NbVNi2 in P4/mmm
functional: DFT-r2SCAN
interband ε2 at 3 eV: 18
interband ε2 at 5 eV: 10

ordered Rb0.5K0.5NH2 in Pm, no. 6
functional: r²SCAN+rVV10
4p orbital population per Rb atom (occupied states): 6.0
barycentre of the filled part of the Rb 4p band referenced to the valence band edge Ev: -10.33 eV
3p orbital population per K atom (occupied states): 6.0
barycentre of the filled part of the K 3p band referenced to the valence band edge Ev: -13.36 eV
2p orbital population per N atom (occupied states): 4.5
barycentre of the filled part of the N 2p band referenced to the valence band edge Ev: -2.45 eV